First-principles data

[harmonic transition-state theory on optB88-vdW//rev-vdW-DF2] reaction Mo(CH2CHCH2)Cp(CO)2* + O* → Mo(cyclo[CCHCHCHCH])(CH2CHCH2)(CO)2* + OH* on Mo(110) precovered with 9.1 O per nm², slab area 1.75 × 10⁻¹⁴ cm² per cell (remark: the same calculation in rev-vdW-DF2 missed its lab check on clean surfaces' barriers; may be too fast, as any rise to the separated fragments isn't counted): log10(kf/s⁻¹) at 200 °C, per site at unit coverages = -7.4, log10(kf/s⁻¹) at 300 °C, per site at unit coverages = -4.0, log10(kf/s⁻¹) at 400 °C, per site at unit coverages = -1.7
[harmonic transition-state theory on optB88-vdW//rev-vdW-DF2] reaction IrCp(CO)2* → IrCp(CO)* + CO* on Ir(111) precovered with 5.0 O per nm², slab area 1.61 × 10⁻¹⁴ cm² per cell (remark: the same calculation in rev-vdW-DF2 missed its lab check on clean surfaces' barriers; an adsorbate's ring lies on the surface, and has nearly left its metal; may be too fast, as any rise to the separated fragments isn't counted): log₁₀ of the forward rate constant kf (s⁻¹) at 200 °C = 7.5, log₁₀ of the forward rate constant kf (s⁻¹) at 300 °C = 8.5, log₁₀ of the forward rate constant kf (s⁻¹) at 400 °C = 9.2